Simulation summary

formula, system, functional, Hirshfeld charge on the In atom [e], Hirshfeld charge on the hydroxo ligand [e], "least positive Hirshfeld charge on one N,N'-dimethylacetamidinato ligand [e]", "most positive Hirshfeld charge on one N,N'-dimethylacetamidinato ligand [e]", Hirshfeld spin population on the In atom, Hirshfeld spin population on the hydroxo ligand
gaseous In(OH)(Me-amd)2⁺, "doublet, cation of: bis(N,N'-dimethylacetamidinato)(hydroxo)indium", ωB97X-D3(BJ), 0.70, -0.29, 0.01, 0.57, 0.01, 0.00